{"formula": "SiO2 on the polar faces of GaN", "case": "Ga atom (bonded to 3 N at 1.87 to 1.89 Å; 3.1 Å from the defect's centre; 1.1 Å into the GaN from the interface at the Ga face (0001) of GaN) at an O vacancy with added F (charge +1; 1.0 Å into the amorphous SiO2 from the interface at the Ga face (0001) of GaN) in a stack", "xc": "r2SCAN ΔSCF on HSE06 geometries", "remark": "atoms' shifts narrowly missed their lab check; one small model of the interface", "ΔE_B(Ga 2p) with respect to the mean E_B inside the GaN without the defect [eV]": 1.41}
{"formula": "amorphous InGaZnO4", "case": "Ga atom (neighbours O at 1.89, 1.91, 1.94 and 1.99 Å; H at 1.67 Å; nearest metal Ga at 2.88 Å; 1.67 Å from the defect) at interstitial H (charge -1; as H on metal; nearest metals Ga at 1.7 Å, Zn at 1.7 Å, Zn at 2.7 Å, Ga at 3.3 Å and Ga at 3.3 Å)", "xc": "LAK ΔSCF on r2SCAN geometries", "remark": "not checked against measurements; a learned potential made the glass; usually not the lowest form at this charge; includes a lasting rearrangement of the glass; without the cell's charged background, about 0.2 eV higher per unit of positive charge", "core-electron binding energy shift ΔCEBE of Ga 2p from the Ga mean in the defect-free film [eV]": -0.03}
{"formula": "amorphous gallium-zinc oxide (5:1 Ga:Zn)", "case": "Ga atom (with a share of the trapped electrons; neighbours O at 1.90, 1.91, 1.94 and 2.24 Å; nearest metal Ga at 2.76 Å; 1.72 Å from the defect) at an O vacancy with one H 2.4 Å away (charge -1; as H on metal; the missing O was bonded to 3 Ga; the metals nearest to the vacant site are Ga at 1.5 Å, Ga at 1.7 Å, Ga at 2.1 Å, Ga at 3.1 Å and Zn at 3.4 Å)", "xc": "LAK ΔSCF on r2SCAN geometries", "remark": "not checked against measurements; a learned potential made the glass; metals trap two of the electrons; without the cell's charged background, about 0.2 eV higher per unit of positive charge", "core-electron binding energy shift ΔCEBE of Ga 2p from the Ga mean in the defect-free film [eV]": -0.40}
{"formula": "monoclinic gallium sesquioxide", "case": "pair made of Ca substituting for Ga and the Ga self-interstitial (Ca_Ga–Ga_i), charge +2, on the Ga site with 4 O at 1.84 to 1.87 Å and the Ga site with 6 O at 1.94 to 2.07 Å, atom: Ga with 4 O at 1.77 to 1.89 Å, part of the defect", "xc": "PBEsol ΔSCF on r2SCAN geometries", "remark": "such values missed their lab check, which had only other elements", "Ga 2p core-level shift with respect to the site-averaged pristine bulk value [eV]": 1.20}
{"formula": "amorphous gallium-zinc oxide (1:2 Ga:Zn)", "case": "Ga atom (with a share of the trapped electrons; neighbours O at 1.86, 1.89 and 1.94 Å; nearest metal Ga at 2.47 Å; 3.79 Å from the defect) at interstitial H (charge -1; as a hydroxyl; nearest metals Zn at 2.4 Å, Zn at 2.5 Å, Ga at 2.6 Å, Zn at 2.7 Å and Ga at 3.2 Å)", "xc": "r2SCAN ΔSCF", "remark": "not checked against measurements; a learned potential made the glass; the structure isn't a minimum in HSE06; metals trap two of the electrons, and in HSE06 such forms are almost never as stable as charge +1; includes a lasting rearrangement of the glass; without the cell's charged background, about 0.2 eV higher per unit of positive charge", "core-electron binding energy shift ΔCEBE of Ga 2p from the Ga mean in the defect-free film [eV]": 0.09}
{"formula": "amorphous indium-gallium oxide (1:2 In:Ga)", "case": "Ga atom (with a share of the trapped electrons; neighbours O at 1.88, 1.88 and 1.89 Å; nearest metal In at 2.61 Å; 3.06 Å from the defect) at interstitial H (charge -1; as a hydroxyl; nearest metals Ga at 2.3 Å, In at 2.5 Å, In at 2.5 Å, In at 2.8 Å and Ga at 3.1 Å)", "xc": "HSE06 ΔSCF on r2SCAN geometries", "remark": "not checked against measurements; a learned potential made the glass; metals trap two of the electrons, and in HSE06 such forms are almost never as stable as charge +1; includes a lasting rearrangement of the glass; without the cell's charged background, about 0.2 eV higher per unit of positive charge", "core-electron binding energy shift ΔCEBE of Ga 2p from the Ga mean in the defect-free film [eV]": -0.57}
{"formula": "amorphous In-Ga-Zn oxide (In:Ga:Zn = 1:4:1)", "case": "Ga atom (neighbours O at 1.86, 1.87, 1.95 and 2.17 Å; H at 1.75 Å; nearest metal Ga at 2.93 Å; 1.75 Å from the defect) at an O vacancy holding one H (charge +1; as H on metal; the missing O was bonded to 1 In, 1 Ga and 1 Zn; nearest metals Ga at 1.9 Å, In at 2.2 Å, Zn at 2.2 Å, Ga at 3.4 Å and Ga at 3.6 Å)", "xc": "HSE06 ΔSCF on r2SCAN geometries", "remark": "not checked against measurements; a learned potential made the glass; without the cell's charged background, about 0.2 eV higher per unit of positive charge", "core-electron binding energy shift ΔCEBE of Ga 2p from the Ga mean in the defect-free film [eV]": 0.46}
{"formula": "amorphous InGaZnO4 capped with amorphous Al2O3", "case": "Ga atom (bonded to 3 O at 1.88 to 2.10 Å and 1 Zn at 2.46 Å; 1.4 Å from the defect's centre; 2.7 Å into the amorphous InGaZnO4 from the interface) at an O vacancy (charge 0; 3.9 Å into the amorphous InGaZnO4 from the interface) in a stack", "xc": "r2SCAN ΔSCF on HSE06 geometries", "remark": "atoms' shifts narrowly missed their lab check; one small model of the interface; includes a wider rearrangement of the stack", "Ga 2p XPS peak shift toward higher binding energy from the average position inside the amorphous InGaZnO4 before the defect is introduced [eV]": -1.09}